Calculated properties

Compound & System & Method & Remark & Result \\
\hline
OH-terminated amorphous HfO$_2$ (6.7 OH nm⁻²) & surface O atom (bonded to H and Hf, and to Hf of the adsorbate; level with the adsorbate-free surface's top heavy atom; one of 2 alike) beside intact adsorbed HfI4, coverage 0.84 per nm² & r²SCAN ΔSCF on r²SCAN+rVV10 geometries & its lab check passed, but had no case like this; one small patch, and a learned potential made the glass & core-level O 1s binding energy (from the vacuum level of the adsorbate-free surface, calibrated to one measured line) 536.45 eV; core-level O 1s binding-energy shift (relative to the substrate's own line) 2.10 eV; initial-state part of the O 1s shift (relative to the substrate's own line) 1.22 eV; final-state (screening) part of the O 1s shift (relative to the substrate's own line) 0.88 eV \\
Mo(110) surface with a 1/2 ML (2×1) oxygen overlayer in threefold sites & O atom (bonded to C, and to 2 Mo of the surface) of intact adsorbed butanal, coverage 0.89 per nm² & PBEsol ΔSCF on r²SCAN+rVV10 geometries & its lab check passed, but had no case like this & core-level O 1s binding energy (from the Fermi level, calibrated to one measured line) 531.38 eV \\
bare (0001) surface of α-Al$_2$O$_3$ & surface O atom (bonded to 5 Al; 2.1 Å below the adsorbate-free surface's top heavy atom; one of 3 alike) beside the adsorbed product of the step SiMe3Cl → SiMe3* + Cl*, coverage 0.73 per nm² & HSE06 ΔSCF on r²SCAN+rVV10 geometries & its lab check passed, but had no case like this; the product may have lower forms & core-level O 1s binding energy (from the vacuum level of the adsorbate-free surface, calibrated to one measured line) 535.75 eV; core-level O 1s binding-energy shift (relative to the substrate's own line) 0.52 eV \\
α-cristobalite SiO2(101) with 4.9 single silanols per nm² & surface O atom (bonded to Si, and to Ru of the adsorbate; 0.2 Å below the adsorbate-free surface's top heavy atom) beside the adsorbed product of the step O-Ru(C5H5)* + H2 → O-RuH* + CpH (earlier: RuCp2 binds at O-H and loses Cp as CpH), coverage 0.61 per nm² & PBEsol ΔSCF on r²SCAN+rVV10 geometries & its lab check passed, but had no case like this; the product may have lower forms & core-level O 1s binding energy (from the vacuum level of the adsorbate-free surface, calibrated to one measured line) 536.00 eV; core-level O 1s binding-energy shift (relative to the substrate's own line) -1.94 eV \\
TiN(001)/monoclinic HfO$_2$(010)/TiN(001) capacitor with excess oxygen (3.7 atoms/nm²) & O atom (bonded to 2 Hf at 1.98 to 2.00 Å and 1 La at 2.21 Å; bonded to the added La; 2.4 Å into the monoclinic HfO2(010) from the electrode's outer plane) at La on Ti's site (0.5 Å outside the electrode's outer plane) in a stack & r²SCAN ΔSCF & atoms' shifts narrowly missed their lab check; one small model of the interface; the oxide's binding energies are probably too high & core-level O 1s binding energy (from the Fermi level, calibrated to one measured line) 530.43 eV \\
silicon (100) surface (2×1) whose dimers each carry one hydrogen atom and one NH$_2$ group, with all the groups on the same side of the row & O atom (bonded to 2 Si of the surface) of reacted H2O2 (split into H2O (with no bond to the surface) and O (on Si)), coverage 0.85 per nm² & PBEsol ΔSCF on r²SCAN+rVV10 geometries & other products may be lower & core-level O 1s binding energy (from the vacuum level of the adsorbate-free surface, calibrated to one measured line) 535.55 eV \\
fluorinated rutile SnO2(110), with 4.7 terminal F and 4.7 bridging F per nm² & surface O atom (bonded to 3 Sn; 3.3 Å below the surface's top heavy atom; one of 6 alike) & HSE06 ΔSCF on r²SCAN+rVV10 geometries & its lab check passed, but had no case like this & core-level O 1s binding energy (from the vacuum level, calibrated to one measured line) 539.08 eV; core-level O 1s binding-energy shift (relative to the substrate's own line) 0.33 eV \\
OH-terminated amorphous InGaZnO$_4$ (6.9 OH nm⁻²) & surface O atom (bonded to H and Ga, and to Zr of the adsorbate; 0.9 Å below the adsorbate-free surface's top heavy atom) beside intact adsorbed Zr(NMe2)4, coverage 0.86 per nm² & PBEsol ΔSCF on r²SCAN+rVV10 geometries & its lab check passed, but had no case like this; one small patch, and a learned potential made the glass; the surface is metastable, as it has a lower form; at best metastable, as a reacted form is lower & core-level O 1s binding energy (from the vacuum level of the adsorbate-free surface, calibrated to one measured line) 536.11 eV; core-level O 1s binding-energy shift (relative to the substrate's own line) 1.47 eV \\